Computed values

CrMnCo2 in No. 123; DFT (r2SCAN); site-projected magnetic moment of Cr: -3.02 Bohr magnetons; site-projected magnetic moment of Mn: 3.16 Bohr magnetons; site-projected magnetic moment of Co: 1.56 Bohr magnetons
Fe6CN2 in No. 12; DFT (r2SCAN); site-projected magnetic moment of C: -0.04 Bohr magnetons